First-principles data

compound  symmetry  system  method  remark  isotropic ⁹¹Zr hyperfine coupling a [MHz]
monoclinic ZrO2  P21/c  Nb on Zr's site next to Sc on Zr's site, charge -1, spin 1/2, about C1 symmetry, nucleus: Zr with 7 O at 2.04 to 2.29 Å, 3.41 Å from the atom with the most spin  PBEsol on HSE06 geometries  hardly checked against measurements for such a metal; the isotropic part is numerically unsure by about 3 MHz; the isotropic part lacks core polarization  -16.8
HfZrO4  Pc  Cr on Hf's site, polar orthorhombic phase, Hf and Zr in alternate (001) planes, charge +1, spin 1/2, about C1 symmetry, nucleus: Zr with 7 O at 2.03 to 2.30 Å, 3.33 Å from the atom with the most spin  hybrid DFT (HSE06)  hardly checked against measurements for such a metal; may be spin-contaminated; the isotropic part is numerically unsure by about 3 MHz; the isotropic part lacks core polarization  -12.8